Calculated properties

When a Zn atom (bonded to 4 O at 1.94 to 2.10 Å) in amorphous InGaZnO<sub>4</sub> cooled from the melt at 270 K/ps (quenched, defect-free, sample ID 3) is calculated with r²SCAN (remark: such values missed their lab check; a learned potential made the glass), the ⁶⁷Zn NQCC (C_Q) is 25.1 MHz and the asymmetry η<sub>Q</sub> of the quadrupole coupling tensor is 0.38.

We ran r2SCAN with HSE06 band edges on the point defect As<sub>Al</sub> in ordered Sc<sub>0.125</sub>Al<sub>0.875</sub>N (Cm) (chemically ordered alloy, host site 2a with 4-fold N coordination, d<sub>avg</sub> = 1.91 Å, in the growth limit that most favors the defect, μ_As = 0 eV and μ_Al = -2.23 eV vs. the elements) (remark: the host itself is unstable; the chemical potentials are unsure; an unsure finite-size correction; not checked against measurements) and found that its E<sub>f</sub>(q = -3, E<sub>F</sub> = E<sub>VBM</sub>) is 17.46 eV and its E<sub>f</sub>(q = -4, E<sub>F</sub> = E<sub>VBM</sub>) is 22.72 eV.